DFT results

r2SCAN+rVV10 run on melt-quenched amorphous SiN₀.₂₅ (2.373 g/cm3) (remark: a learned potential made the glass) finished: Cahill-Pohl minimum thermal conductivity at 300 K = 1.1 W/(m K), Cahill-Pohl minimum thermal conductivity at high temperature = 1.4 W/(m K), longitudinal speed of sound = 7.98 km/s, transverse speed of sound = 4.69 km/s
r2SCAN+rVV10 run on amorphous C61B39 at 3.122 g/cm³ (remark: a learned potential made the glass; the glass is under strong stress) finished: Cahill-Pohl minimum thermal conductivity at 300 K = 1.9 W/(m K), Cahill-Pohl minimum thermal conductivity at high temperature = 5.5 W/(m K), longitudinal speed of sound = 15.3 km/s, transverse speed of sound = 9.03 km/s
r2SCAN+rVV10 run on amorphous Ge23Se42Te35 (remark: a learned potential made the glass; its conductivities tend to be high) finished: Cahill-Pohl minimum thermal conductivity at 300 K = 0.25 W/(m K), Cahill-Pohl minimum thermal conductivity at high temperature = 0.25 W/(m K), longitudinal speed of sound = 2.21 km/s, transverse speed of sound = 1.21 km/s
r2SCAN+rVV10 run on melt-quenched amorphous Si-Al-Sr-Li-O (cation ratio Si:Al:Sr:Li = 63:15:12:10) (remark: a learned potential made the glass) finished: Cahill-Pohl minimum thermal conductivity at 300 K = 1.0 W/(m K), Cahill-Pohl minimum thermal conductivity at high temperature = 1.1 W/(m K), longitudinal speed of sound = 5.53 km/s, transverse speed of sound = 3.22 km/s